Crystal & Symmetry & Functional & Electron effective mass [m_e] \\
\hline
CaBaO4 & P21/c & PBEsol+D3 & 0.80 \\